formula, case, functional, remark, result
diffusion of the pair of substitutional Ru and a vacancy on Al sites along the coincidence interface of Al3Sc(111) with O-terminated α-quartz SiO2(0001), "matched at 3:4 surface cells, rotated by 30°, SiO2 strained by 1.7% and 1.7%", DFT (r2SCAN), this method missed its lab check; an idealized interface; a lower structure may exist, segregation energy from the same defect in bulk Al3Sc (negative if bound) -2.37 eV
reaction SiCl4* → SiCl3* + Cl* on Si-terminated MnP-type RhSi(011) (axes b < a < c) precovered with 3.8 CH2CHCH2 per nm², lateral cell area: 1.58 nm², rev-vdW-DF2, "this method missed its lab check on clean surfaces' barriers; counts from the reactant's rearranged layer; the top may be too high, as its layer is in a higher form than the reactant's; the barrier may be too low, as DFT didn't follow the whole path", energy of the transition state relative to the gas-phase reactant 1.67 eV
ZrSSe (Se-Zr-S from the bottom) on HfSe2 bilayer with the top layer displaced halfway from the AbC AbC toward the AbC BcA stacking, "registry given bottom first, anions in caps, strained to a shared lattice constant a", rev-vdW-DF2, not checked against measurements, electrostatic potential step (vacuum above minus below) 7.5 mV
ZrCp(NMe2)3 adsorbed on bare In0.5Ga0.5As(110), "molecular adsorption, coverage 0.51 nm⁻²", RPBE-D3//r2SCAN+rVV10, the same calculation in r2SCAN+rVV10 missed its lab check; the alloy is an ordered stand-in, adsorption energy (negative if bound) -1.21 eV
the aqueous oxidation of the Si-H bond of SiH3-H by ClO⁻, "3 further explicit waters, etchant at 1 mol/L, multistep oxidation", ωB97M-V/SMD//B3LYP-D4, "this method missed its lab check; only the oxidant's O transfer was searched, and its Cl transfer may be much faster", "Gibbs energy barrier at 25 °C (largest rise from the reactants or any minimum reached first) 93.8 kJ/mol; log10 of the Eyring rate per bond in s⁻¹ (25 °C, 1 mol/L of etchant) -3.6; log10 of the second-order Eyring rate constant per bond in L mol⁻¹ s⁻¹ (25 °C, dilute limit) -3.6"
cubic diamond (C), "Li on a lattice site (Li_C), charge +1, spin 1, about C3v symmetry, nucleus: C with 4 C at 1.54 to 1.57 Å, 4.45 Å from the atom with the most spin, mean of 3 alike", r2SCAN on HSE06 geometries, may be spin-contaminated, net spin on the atom (in its Voronoi cell) -0.025 electrons
"borophosphosilicate glass (Si28B6P4O75, B:P:Si = 3:2:14)", "reaction B-O + HBr → B-Br + H-O of one molecule with one B-O bond, at one 1.35 Å bond picked for a low product, with the attacked B bonded to 3 O, and the leaving O to 1 B and 1 Si at an angle of 134° to the bond, before the molecule comes", r2SCAN+rVV10, the glass is a bond-switching model, Bader charge of the attacked B 2.44 e; Bader charge of the leaving O -1.61 e
amorphous Al2O3 with a surface fluorine density of 7.2 nm⁻², "Cl atom (bonded to Cl) of intact adsorbed Cl2, 0.90 nm⁻² coverage", r2SCAN on r2SCAN+rVV10 geometries, "one small patch, and a learned potential made the glass; the surface is metastable, as it has a lower form; less sure, as electrons probably drifted into a level that the hole pulls down", "Bader charge of Cl (with the core hole, counting its charge) 0.47 e; adsorbate's gain of Bader electrons with the core hole (which overstates the charge transfer) 0.42"